First-principles data

PBEsol run on Ge7Si6C3 [R3m], at p = 6 GPa finished: electronic density of states near the Fermi level (within about 0.4 eV) = 0.152 states/eV per atom
r2SCAN run on HfFe4Al8 [I4/mmm], at 5 GPa finished: electronic density of states near the Fermi level (within about 0.4 eV) = 0.416 states/eV per atom, spin polarization around the Fermi energy = -23.88 %, largest on-site spin moment = 1.748 Bohr magnetons
PBEsol run on TaNbPt4 [P-3m1] finished: electronic density of states near the Fermi level (within about 0.4 eV) = 1.036 states/eV per atom
vdW-DF-C09 run on Zr2TiNi2Si3 [Cmc21] finished: electronic density of states near the Fermi level (within about 0.4 eV) = 0.597 states/eV per atom